{"formula": "Si–Ge bond cleavage in Si(OH)3-Ge(GeH3)3 (a cluster model of SiGe) by HF2⁻ in aqueous solution", "case": "3 additional explicit water molecules, 1 M etchant, associative mechanism", "xc": "ωB97M-V/SMD//B3LYP-D4", "remark": "this method missed its lab check", "electronic energy of the post-reaction complex with respect to the separated reactants [kJ/mol]": -156.4}
{"formula": "rupture of the Si–O linkage of Si(OSiH3)2(OH)-OH (a molecular model of SiO2) in water on attack by HO2⁻ (whose O–O linkage stays intact)", "case": "3 additional explicit water molecules, 1 M etchant, associative mechanism", "xc": "ωB97M-V/SMD//B3LYP-D4", "remark": "this method missed its lab check", "electronic energy of the post-reaction complex with respect to the separated reactants [kJ/mol]": -63.7}